{"compound": "amorphous In-Ga-Zn-O (In:Ga:Zn = 3:2:1)", "system": "O atom (neighbours Ga at 1.93 Å (which has 4 O), In at 2.04 Å (4 O), In at 2.20 Å (5 O), In at 2.50 Å (5 O); 2.03 Å from the defect) at an O vacancy (charge +2; the missing O was bonded to 1 In, 1 Ga and 1 Zn; nearest metals Ga at 2.1 Å, Zn at 2.1 Å, In at 2.2 Å, Ga at 3.1 Å and Ga at 3.3 Å)", "method": "r2SCAN with a full core hole", "remark": "such values missed their lab check; a learned potential made the glass", "oxygen K-edge absorption threshold shift ΔE relative to the same atom in the absence of the defect [eV]": 0.58, "shift of the intensity-weighted mean energy of the O K-edge absorption vs. the same atom with the defect absent [eV]": 0.36}
{"compound": "amorphous In-Ga-Zn-O (In:Ga:Zn = 1:3:6)", "system": "O atom (neighbours Zn at 1.98 Å (which has 4 O), Zn at 1.99 Å (4 O), Zn at 2.01 Å (4 O), In at 2.18 Å (3 O); 1.54 Å from the defect) at an O vacancy (charge 0; the missing O was bonded to 1 In, 1 Ga and 2 Zn; nearest metals In at 1.6 Å, Ga at 1.9 Å, Zn at 2.1 Å, Zn at 2.1 Å and Zn at 3.5 Å)", "method": "LAK with a full core hole on r2SCAN geometries", "remark": "such values missed their lab check; a learned potential made the glass", "oxygen K-edge absorption threshold shift ΔE relative to the same atom in the absence of the defect [eV]": -0.13, "shift of the intensity-weighted mean energy of the O K-edge absorption vs. the same atom with the defect absent [eV]": -0.13}